Computed values

Y8ZnTe4Se3 [R-3m], neutral Zn-on-Y antisite (next to 2 Se, 3 Te and 1 Zn), 32-atom cell | DFT (r2SCAN) | average DOS within approximately ±0.4 eV of the Fermi level 0.384 states/eV per atom
W5Ge4Si6 [I4mm] | SCAN | average DOS within approximately ±0.4 eV of the Fermi level 0.144 states/eV per atom
lanthanum ruthenium nickel silicide (La₂RuNi₃Si₄) [#115], Cu(Ni) (4-fold site), 8.33% Cu | DFT (r2SCAN) | average DOS within approximately ±0.4 eV of the Fermi level 0.478 states/eV per atom
Ca₆Mg₅Al intermetallic [#71] | PBEsol+D3(BJ) | average DOS within approximately ±0.4 eV of the Fermi level 0.761 states/eV per atom
silver technetium bromide (Ag₂TcBr₆), Zn(Ag) in a sheet, 1 in 8 | HSE12s | average DOS within approximately ±0.4 eV of the Fermi level 0.395 states/eV per atom
cobalt aluminum germanide (Co₇Al₁₁Ge) [#1], close pair | hybrid DFT (HSE06) | average DOS within approximately ±0.4 eV of the Fermi level 0.197 states/eV per atom
Heusler ScCu₂Ga [#225] | hybrid DFT (HSE06) | average DOS within approximately ±0.4 eV of the Fermi level 0.257 states/eV per atom
TiAu₉ intermetallic [#12], neutral v(Au) (site 2 of 5), 30-atom cell | hybrid DFT (HSE06) | average DOS within approximately ±0.4 eV of the Fermi level 0.345 states/eV per atom
niobium titanium molybdenum carbide (Nb₂TiMoC₄) [#119], Ag(Mo), 1 in 4 | r²SCAN+rVV10 | average DOS within approximately ±0.4 eV of the Fermi level 0.397 states/eV per atom
Ba2InTe4 [P21/m], neutral In-on-Te antisite (site 2 of 3), 28-atom cell | DFT (r2SCAN) (remark: doubtful) | average DOS within approximately ±0.4 eV of the Fermi level 0.172 states/eV per atom
O3 Pt2 S5 Ti2 [#8] | DFT-PBEsol | average DOS within approximately ±0.4 eV of the Fermi level 0.189 states/eV per atom
zirconium aluminum telluride (Zr₆AlTe₂) [#157], neutral Teᵢ, 27-atom cell | hybrid DFT (HSE06) | average DOS within approximately ±0.4 eV of the Fermi level 0.542 states/eV per atom
Nb (niobium), Fe(Nb), 1 in 32 | HSE12s | average DOS within approximately ±0.4 eV of the Fermi level 1.142 states/eV per atom
barium ruthenium oxide (Ba₂Ru₇O₁₈) [#2], P(O) (site 8 of 9), 1 in 18 | DFT (r2SCAN) (remark: doubtful) | average DOS within approximately ±0.4 eV of the Fermi level 0.359 states/eV per atom | spin polarisation in the vicinity of the Fermi level -9.57 % | total spin moment m_s of the cell 1.092 μB | largest atomic spin magnetic moment 1.224 μB
niobium manganese sulfide (NbMn₂S₆), sheet | MS-B86bl | average DOS within approximately ±0.4 eV of the Fermi level 0.312 states/eV per atom | spin polarisation in the vicinity of the Fermi level -62.10 % | largest atomic spin magnetic moment 2.791 μB
Ca₂Pd₃Ag intermetallic [#166] | vdW-DF3-opt2 | average DOS within approximately ±0.4 eV of the Fermi level 0.420 states/eV per atom